{"compound": "YSeF", "space_group": "P4/nmm", "method": "DFT-PBEsol", "θ_D^el [K]": 386.3}
{"compound": "KBrF4", "space_group": "I4/mcm", "system": "neutral K vacancy, 24-atom cell", "method": "DFT-r2SCAN", "mean radial displacement of the defect's first coordination shell (positive outward) [Å]": 0.100, "displacement d_max of the most displaced host atom [Å]": 0.115}
{"compound": "Pt2CuZn", "space_group": "P4/mmm", "system": "substitutional Pd on the Cu site, on 1 of 8 sublattice sites", "method": "BLYP", "electronic density of states near the Fermi level (within about 0.4 eV) [states/eV per atom]": 0.556}
{"compound": "(11-20)-oriented Pb2SnSSe2 surface", "space_group": "P-3m1", "system": "d_slab = 8.5 Å", "method": "DFT-r2SCAN", "nearest-neighbor distance averaged over all atoms [Å]": 2.748, "separation of the film's two opposite outermost atomic planes [Å]": 6.625, "minimum interatomic distance [Å]": 2.740}
{"compound": "NiPO4", "space_group": "I4_1md", "method": "SCAN0", "largest single-site spin moment (m_max) [μB]": 1.166}
{"compound": "W2Mo3N5", "space_group": "P-6m2", "method": "DFT-HSE06", "electronic density of states near the Fermi level (within about 0.4 eV) [states/eV per atom]": 0.464}
{"compound": "orthorhombic PtSi", "system": "substitutional Cu on the Pt site, with 12.5% copper", "method": "DFT-PBEsol", "electronic density of states near the Fermi level (within about 0.4 eV) [states/eV per atom]": 0.262}
{"compound": "(0 0 1)-oriented WNiSi surface", "space_group": "Pnma", "system": "d_slab = 13.9 Å", "method": "SevenNet-l3i5 (machine-learned potential)", "surface energy σ [J m-2]": 2.42}